Calculated properties

Hf2S [No. 194], (11-20) plane strained biaxially by +1.5%, remaining dimensions unchanged; PBE; density of states within about 0.2 eV of the Fermi level 0.435 states/eV per atom; energy relative to the unstrained cell 8.509 meV/atom; mean in-plane stress, positive in tension 4.634 GPa
HfTi2NbN4 [Pmm2], at 6 GPa; PBEsol; density of states within about 0.2 eV of the Fermi level 0.373 states/eV per atom
C5Nb3Ta2 [No. 71], under uniaxial strain of -0.75% in the [100] direction; PBEsol; density of states within about 0.2 eV of the Fermi level 0.329 states/eV per atom; energy relative to the unstrained cell 1.071 meV/atom; uniaxial stress, positive in tension -3.973 GPa
β-Sn, ε_biax = -3% in the (001) plane; PBE; density of states within about 0.2 eV of the Fermi level 0.466 states/eV per atom; mean Fermi velocity 12.35 10⁵ m/s; energy relative to the unstrained cell 17.67 meV/atom; mean in-plane stress, positive in tension -3.656 GPa